Cd2Zn4S3Te3 (Cm), neutral Cd vacancy (next to 2 S and 2 Te), 36-atom cell, from the pure elements | DFT-r2SCAN | formation enthalpy 2.1 eV
Bi2 In1 Sb1 Te6, neutral Te-site vacancy (V_Te) (next to 2 Bi and 1 In) in a sheet, 20-atom supercell, elemental reference states | DFT-r2SCAN | formation enthalpy 1.4 eV
K2 Nb1 O6 Ta1 (P4/mmm, No. 123), neutral O-site vacancy (V_O) (next to 2 Nb), 30-atom supercell, elemental reference states | DFT-r2SCAN | formation enthalpy 5.9 eV
In5As2Sb3 (Cm), neutral In vacancy (site 4 of 5), 30-atom cell, from the pure elements | BLYP (remark: doubtful: it includes the strain energy of another functional's geometry) | formation enthalpy 1.6 eV
In1 O3 Sc1 (P63/mmc, No. 194), neutral O-site vacancy (V_O) (4-fold site), 30-atom supercell, elemental reference states | SevenNet-l3i5+D3(BJ) (machine-learned potential) | formation enthalpy 4.9 eV
ordered TiGa0.5Al0.5 (Pmmm, No. 47), neutral Ga-site vacancy (V_Ga), 32-atom supercell, elemental reference states | PET-MAD-S 1.6 (machine-learned potential) | formation enthalpy 2.9 eV
rutile NiF2, neutral F-site vacancy (V_F), 24-atom simulation cell, Ni-rich chemical potentials | DFT-PBEsol | formation enthalpy 1.8 eV
Ga6N5As (P3m1), neutral N vacancy (site 4 of 5), 36-atom cell, from the pure elements | DFT-PBEsol | formation enthalpy 3.7 eV
Mo1 Se1 Te1 (Cm, No. 8), neutral Mo-site vacancy (V_Mo) (next to 1 Se and 5 Te), 24-atom supercell, elemental reference states | r²SCAN+rVV10 | formation enthalpy 3.3 eV
ordered InAs0.8Sb0.2 (Cm, No. 8), neutral In antisite on the As site (In_As) (site 1 of 4), 30-atom supercell, elemental reference states | DFT-PBEsol | formation enthalpy 1.8 eV
ordered Hf0.5Ti0.5N (P4/mmm, No. 123), neutral Ti-site vacancy (V_Ti), 32-atom supercell, elemental reference states | DFT-PBEsol (remark: doubtful: it includes the strain energy of another functional's geometry) | formation enthalpy 3.0 eV
Al5 In1 P6 (P3m1, No. 156), neutral P-site vacancy (V_P) (site 5 of 6), 48-atom supercell, elemental reference states | PBE+D3(BJ) (remark: doubtful: it includes the strain energy of another functional's geometry) | formation enthalpy 4.2 eV